Task: estimate the r2SCAN result for hexagonal LiZnSi (space group P63/mmc).
Answer: formation energy from the elements -0.10 eV/atom